{"compound": "La4YN4", "space_group": "C2/m", "method": "DFT-r2SCAN", "ΔH_f [eV/atom]": -1.44}
{"compound": "Ca4Cu3Zn2P5", "space_group": "P63/mmc", "system": "electrons", "method": "HSE06 + SOC", "maximum S²σ/τ at room temperature for abs(S) ≥ 100 μV/K [×10¹⁰ W/(m K² s)]": 13}
{"compound": "cubic pyrochlore Y2Ge2O7", "system": "Fe replacing Y (Fe(Y)), growth conditions most conducive to defect formation", "method": "r2SCAN with HSE06 band edges", "energy of formation for net charge +2 with the electron chemical potential at the VBM [eV]": -1.21, "energy of formation for net charge +1 with the electron chemical potential at the VBM [eV]": -0.55, "energy of formation for net charge 0 with the electron chemical potential at the VBM [eV]": 0.37}
{"compound": "BaMg(CO3)2", "space_group": "R-3c, no. 167", "system": "La replacing Ba (La(Ba)), growth conditions most conducive to defect formation", "method": "r2SCAN with HSE06 band edges", "remark": "further charges may be stable", "formation energy (E_F = E_g/2) [eV]": 0.94}
{"compound": "FeNiIr4Ga2", "space_group": "P4/mmm, no. 123", "method": "r2SCAN + SOC", "magnetocrystalline anisotropy energy per unit volume [MJ/m³]": 2.92, "magnetocrystalline anisotropy energy [meV per magnetic atom]": 0.98, "μ₀H_a [T]": 11, "magnetic hardness parameter": 2.75, "theoretical maximum energy product [kJ/m³]": 96}
{"compound": "CeMg2Ni9", "space_group": "R-3m, no. 166", "method": "r2SCAN + SOC", "magnetocrystalline anisotropy energy per unit volume [MJ/m³]": -0.46, "magnetocrystalline anisotropy energy [meV per magnetic atom]": -0.045}
{"compound": "Cd2SiAs4", "space_group": "Pnma", "system": "O on As's site, site 4c at 0.1 0.25 0.96", "method": "DFT-HSE06", "(1+/1−) charge transition level above the VBM [eV]": 0.30, "(1+/1−) charge transition level below the CBM [eV]": 0.47}
{"compound": "film of TaO2(100) on GaAs(110)", "method": "r2SCAN+rVV10", "remark": "this method failed a lab check: work of separation", "work per unit area to separate the interface into two free surfaces [J m-2]": 0.33}
{"compound": "Co2Ni8Zn", "space_group": "C2/m, no. 12", "method": "r2SCAN + SOC", "μ_orb of Co (spins ∥ [1 0 0.44]) [μB]": 0.081}
{"compound": "MgSnAsP", "space_group": "Cc, no. 9", "method": "r2SCAN+rVV10", "root-mean-square displacement of Mg along one axis at 298 K [Å]": 0.117, "root-mean-square displacement of Sn along one axis at 298 K [Å]": 0.100, "root-mean-square displacement of As along one axis at 298 K [Å]": 0.103, "root-mean-square displacement of P along one axis at 298 K [Å]": 0.102}
{"compound": "Y2CoPtAl4", "space_group": "Amm2, no. 38", "method": "DFT-r2SCAN", "zz component of the Pt electric-field-gradient tensor in its principal axis system [×10²¹ V/m²]": 8.95, "asymmetry parameter η of the Pt EFG tensor": 0.06}
{"compound": "film of MnIr(101) on NbBO4(110)", "method": "r2SCAN+rVV10", "dipole-induced potential shift at the interface [eV]": -1.59}
{"compound": "YAu2(SO4)4", "space_group": "C2/m", "method": "DFT-r2SCAN", "S a-axis RMS displacement at 298 K [Å]": 0.096, "√⟨u_b²⟩ of S at 298 K [Å]": 0.083, "u_rms of S along c at 298 K [Å]": 0.095, "O a-axis RMS displacement at 298 K [Å]": 0.116, "√⟨u_b²⟩ of O at 298 K [Å]": 0.114, "u_rms of O along c at 298 K [Å]": 0.120}
{"compound": "MgRuSbO6", "space_group": "P42nm, no. 102", "method": "r2SCAN + SOC", "magnetocrystalline anisotropy energy per unit volume [MJ/m³]": -1.98, "magnetocrystalline anisotropy energy [meV per magnetic atom]": -1.2}
{"compound": "film of Ca2Nb2O7(110) on GeSe(001)", "method": "r2SCAN+rVV10", "dipole-induced potential shift at the interface [eV]": -0.43}
{"compound": "R-3c IrF3(0001) on F-43m BAs(110)", "method": "r2SCAN+rVV10", "work per unit area to separate the interface into two free surfaces [J m-2]": 1.55}
{"compound": "CaAu2F12", "space_group": "P-4m2, no. 115", "system": "197Au Mössbauer spectrum", "method": "r2SCAN+rVV10", "quadrupolar splitting for Au [mm/s]": -1.39, "zz component of the Au electric-field-gradient tensor in its principal axis system [×10²¹ V/m²]": -13.1, "asymmetry parameter η of the Au EFG tensor": 0.06}
{"compound": "MnTi2S6", "space_group": "P-3m1, no. 164", "method": "r2SCAN + SOC", "magnetocrystalline anisotropy energy per unit volume [MJ/m³]": -0.073, "magnetocrystalline anisotropy energy [meV per magnetic atom]": -0.077}
{"compound": "FeNi5Sb", "space_group": "P4/mmm", "method": "r2SCAN + SOC", "magnetocrystalline anisotropy energy per unit volume [MJ/m³]": -0.49, "magnetocrystalline anisotropy energy [meV per magnetic atom]": -0.14}
{"compound": "amorphous SiO2 with a CuSr metal gate", "method": "DFT-r2SCAN", "remark": "a learned potential made the glass", "unrelaxed W_sep [J m-2]": 2.010}
{"compound": "Hg3MnO2F6", "space_group": "P-3m1, no. 164", "method": "r2SCAN+U+rVV10", "Mn quadrupolar coupling constant C_Q (absolute value) [MHz]": 2.82, "highest Mn NQR frequency [MHz]": 0.845}
{"compound": "PbSe(100)/BP(110) heterojunction", "method": "r2SCAN+rVV10 with HSE06 band edges", "remark": "this method missed its lab check", "band offset CBM(PbSe) − CBM(BP) [eV]": -1.44}
{"compound": "BaNb2O3(PO4)2", "space_group": "R-3c, no. 167", "system": "electrons", "method": "r2SCAN + SOC", "thermopower S with 1e+18 carriers/cm³ at 900 K [μV K⁻¹]": -832, "thermopower S with 1e+19 carriers/cm³ at 900 K [μV K⁻¹]": -634, "thermopower S with 1e+20 carriers/cm³ at 900 K [μV K⁻¹]": -436, "thermopower S with 1e+21 carriers/cm³ at 900 K [μV K⁻¹]": -235}
{"compound": "Pnnm FeSe2(001) on P63/mmc GaSe(0001)", "method": "r2SCAN+rVV10 with HSE06 band edges", "band offset VBM(FeSe2) − VBM(GaSe) [eV]": -0.08, "band offset CBM(FeSe2) − CBM(GaSe) [eV]": -0.32}
{"compound": "PbCuIrO5", "space_group": "C2/m, no. 12", "method": "r2SCAN+U", "local magnetic moment on Cu [μB]": 0.59}
{"compound": "Sr5NbN4F2", "space_group": "Amm2", "method": "DFT-r2SCAN", "spacing between the uppermost valence band and the next one of like spin [eV]": 1.71}
{"compound": "YOF", "space_group": "Pnma, no. 62", "method": "DFT-r2SCAN", "average linear thermal expansion coefficient at room temperature [10⁻⁶/K]": 8.9, "mean CLTE, 300 K to 1000 K [10⁻⁶/K]": 10.1, "α_L (full QHA, 300 K) [10⁻⁶/K]": 9.3, "mean Gruneisen coefficient γ(300 K)": 1.36, "rate of pressure rise with temperature at constant volume at room temperature [MPa/K]": 3.4, "ΔV_ZP/V_static [% of volume]": 0.71}
{"compound": "BaMgO2", "space_group": "Cmcm, no. 63", "system": "Mg monovacancy (V(Mg)), growth conditions most conducive to defect formation", "method": "r2SCAN with HSE06 band edges", "energy of formation for net charge +4 with the electron chemical potential at the VBM [eV]": 1.91}
{"compound": "FeGa3", "space_group": "P42/mnm, no. 136", "system": "geometry: r2SCAN", "method": "G0W0 and the Wannier-Mott model, for the lowest exciton, which may be dark or indirect", "remark": "estimated for the indirect exciton, with the direct one at 0.81 eV, and with the binding by the Wannier–Mott model", "calculated optical band gap [eV]": 0.62}
{"compound": "BaRh2Si9", "space_group": "C2/c, no. 15", "method": "r2SCAN + SOC", "remark": "The undoped crystal's own electrons and holes change the coefficient by 10 μV/K or more up to 10¹⁹ per cm³ at 300 K, up to 10²⁰ at 600 K and up to 10²⁰ at 900 K, and the second set's often at heavier doping and lower temperature too. Those values hang on the gap, and on giving electrons and holes the same relaxation time. HSE06 gives these bands a gap of 0.33 eV", "undoped Seebeck coefficient along the third-best conducting direction at 600 K [μV K⁻¹]": 9, "undoped Seebeck coefficient along the third-best conducting direction at 900 K [μV K⁻¹]": -18}
{"compound": "Rb2KF6", "space_group": "Amm2, no. 38", "method": "DFT-HSE06", "calculated band gap E_g [eV]": 4.24}
{"compound": "SrTaF7", "space_group": "P21/m, no. 11", "system": "W replacing Ta (W(Ta)), growth conditions most conducive to defect formation", "method": "r2SCAN with HSE06 band edges", "remark": "Its formation energy is below zero at every Fermi level, so either the crystal takes up this defect in bulk, or a competing phase that would limit it isn't listed", "energy of formation for net charge +1 with the electron chemical potential at the VBM [eV]": -5.02, "energy of formation for net charge 0 with the electron chemical potential at the VBM [eV]": -0.16, "energy of formation for net charge -1 with the electron chemical potential at the VBM [eV]": 6.16}